Computed values

According to r²SCAN with semicore states, an In atom (bonded to 6 O at 2.10 to 2.33 Å) in amorphous In2O3 (defect-free, quenched sample 5) (remark: such values missed their lab check, which had only other elements; a learned potential made the glass) has a QCC C_Q for In-115 of 214 MHz. At the r²SCAN level, an In atom (bonded to 5 O and 1 H; to 6 O without the defect; 1.98 Å from the defect) at an O vacancy holding one H (charge +1; as H on metal; the missing O was bonded to 3 In; nearest metals In at 1.9 Å, In at 2.0 Å, In at 2.1 Å, In at 3.6 Å and In at 3.7 Å) in amorphous In-Zn oxide (In:Zn = 5:1) (remark: such values missed their lab check, which had only other elements; a learned potential made the glass) shows a QCC C_Q for In-115 of 202 MHz and an electric-field-gradient (EFG) asymmetry η of 0.09. At the HSE06 on r²SCAN geometries level, an In atom (bonded to 5 O; 3.95 Å from the defect) (the higher in coupling of 2 such) at an O vacancy (charge +2; the missing O was bonded to 4 In; nearest metals In at 2.1 Å, In at 2.4 Å, In at 2.4 Å, In at 2.7 Å and In at 3.6 Å) in amorphous In-Ga-Zn oxide (In:Ga:Zn = 10:1:1) (remark: such values missed their lab check, which had only other elements; a learned potential made the glass) shows a QCC C_Q for In-115 of 202 MHz. At the LAK on r²SCAN geometries level, an In atom (bonded to 5 O; 3.13 Å from the defect) at interstitial H (charge +1; as a hydroxyl; nearest metals Zn at 2.3 Å, Zn at 2.5 Å, In at 2.6 Å, In at 2.8 Å and In at 2.8 Å) in amorphous In-Ga-Zn oxide (In:Ga:Zn = 3:1:1) (remark: such values missed their lab check, which had only other elements; a learned potential made the glass; includes a lasting rearrangement of the glass) shows a QCC C_Q for In-115 of 279 MHz. At the LAK on r²SCAN geometries level, an In atom (bonded to 5 O at 2.08 to 2.23 Å) in amorphous In-Zn-O with In:Zn = 2:1 (pristine structure from quench run 8) (remark: such values missed their lab check, which had only other elements; a learned potential made the glass) shows a QCC C_Q for In-115 of -151 MHz. According to HSE06 on r²SCAN geometries, an In atom (neighbours O at 2.14, 2.14, 2.22, 2.22 and 2.53 Å; H at 1.91 Å; nearest metal Ga at 3.00 Å; 1.91 Å from the defect) at an O vacancy holding two H (charge 0; as two H on metals; the missing O was bonded to 2 In and 1 Ga; nearest metals Ga at 2.0 Å, In at 2.0 Å, In at 2.2 Å, Ga at 3.2 Å and Ga at 3.4 Å) in amorphous indium gallium zinc oxide with an atomic ratio of In:Ga:Zn = 3:2:1 (remark: such values missed their lab check, which had only other elements; a learned potential made the glass; the sign means little, as η is near 1) has a QCC C_Q for In-115 of 107 MHz and an electric-field-gradient (EFG) asymmetry η of 0.99. At the r²SCAN level, an In atom (bonded to 6 O; 2.72 Å from the defect) at two interstitial H from a split H2 (charge 0; as one H on metal and a hydroxyl; the metals nearest to either H are Zn at 1.6 Å, Zn at 1.9 Å, Ga at 2.3 Å, Zn at 2.5 Å and In at 2.7 Å) in amorphous indium gallium zinc oxide with an atomic ratio of In:Ga:Zn = 3:1:2 (remark: such values missed their lab check, which had only other elements; a learned potential made the glass; includes a lasting rearrangement of the glass) shows a QCC C_Q for In-115 of 228 MHz and an electric-field-gradient (EFG) asymmetry η of 0.47. According to HSE06 on r²SCAN geometries, an In atom (bonded to 6 O; to 5 O without the defect; 3.92 Å from the defect) at an O vacancy (charge +2; the missing O was bonded to 2 In and 1 Ga; nearest metals Ga at 2.0 Å, In at 2.3 Å, In at 2.5 Å, Ga at 2.7 Å and In at 3.0 Å) in amorphous In-Ga-O with In:Ga = 2:1 (remark: such values missed their lab check, which had only other elements; a learned potential made the glass) has a QCC C_Q for In-115 of -186 MHz. At the r²SCAN level, an In atom (bonded to 6 O; 3.53 Å from the defect) at interstitial H (charge +1; as a hydroxyl; nearest metals Ga at 2.5 Å, Zn at 2.6 Å, Zn at 2.8 Å, In at 2.9 Å and In at 2.9 Å) in amorphous indium gallium zinc oxide with an atomic ratio of In:Ga:Zn = 2:3:1 (remark: such values missed their lab check, which had only other elements; a learned potential made the glass) shows a QCC C_Q for In-115 of -274 MHz and an electric-field-gradient (EFG) asymmetry η of 0.83. According to HSE06 on r²SCAN geometries, an In atom (bonded to 5 O; 3.21 Å from the defect) at an O vacancy with one H 2.4 Å away (charge -1; as H on metal; the missing O was bonded to 1 In and 3 Zn; the metals nearest to the vacant site are In at 1.7 Å, Zn at 1.8 Å, Zn at 2.0 Å, Zn at 2.3 Å and In at 3.3 Å) in amorphous In-Zn oxide (In:Zn = 1:3) (remark: such values missed their lab check, which had only other elements; a learned potential made the glass; it may ionize in a larger cell; metals trap two of the electrons, and in HSE06 such forms are almost never as stable as charge +1) has a QCC C_Q for In-115 of 111 MHz. According to HSE06 on r²SCAN geometries, an In atom (bonded to 5 O; 3.37 Å from the defect) at interstitial H (charge +1; as a hydroxyl; nearest metals Zn at 2.3 Å, Zn at 2.5 Å, Zn at 2.5 Å, Zn at 2.6 Å and Ga at 2.8 Å) in amorphous indium gallium zinc oxide with an atomic ratio of In:Ga:Zn = 2:1:3 (remark: such values missed their lab check, which had only other elements; a learned potential made the glass) has a QCC C_Q for In-115 of 244 MHz. According to LAK on r²SCAN geometries, an In atom (bonded to 6 O at 2.11 to 2.25 Å) in amorphous indium gallium zinc oxide with an atomic ratio of In:Ga:Zn = 2:1:1 (pristine structure from quench run 8) (remark: such values missed their lab check, which had only other elements; a learned potential made the glass) has a QCC C_Q for In-115 of 101 MHz.